Computed values

Q: What does r2SCAN+rVV10 give for neutral Si on the Mn site (site 3 of 3) in tetragonal Mn₄Fe₂GeSi (P4̄m2) (32-atom supercell, referenced to the pure elements)?
A: The formation enthalpy is 0.07 eV.